compound & case & theory & remark & result \\
\hline
ligand-exchange intermediate for Ga(C2H5)3(g) + AlCl3(g) → Ga(C2H5)2Cl(g) + Al(C2H5)Cl2(g) & S = 0, new bonds formed and old bonds not yet broken & ωB97M-V//ωB97X-D3(BJ) & not checked against measurements & H$_{rel}$ (298 K, separated reactants as zero) -96.1 kJ/mol \\
gaseous CoFCl2 & name: dichlorofluorocobalt & ωB97X-D3(BJ) & - & ZPE 0.123 eV \\
gaseous Si(OH)2(OEt)2 & name: diethoxydihydroxysilane & r2SCAN-D4//ωB97X-D3(BJ) & not checked against measurements & vertical ionization potential 9.51 eV; IP_ad 9.04 eV \\
aqueous-phase hydrolysis of the In-N linkage by H$_{3}$O⁺ in the InCl$_{2}$(H$_{2}$O)-NH$_{2}$ cluster representing InN & explicit solvation by 3 extra waters, 1 molar etchant, hydrolytic mechanism & ωB97M-V/SMD//B3LYP-D4 & this method missed its lab check; includes the metal's uptake of water; the metal may hold too few waters & ΔE$_{elec}$ of the reactant complex vs. separated reactants -117.6 kJ/mol; electronic energy of the transition state relative to the separated reactants (In-N breaks and H transfer) -52.8 kJ/mol; electronic energy of the exit-channel complex relative to the separated-reactant asymptote -88.5 kJ/mol \\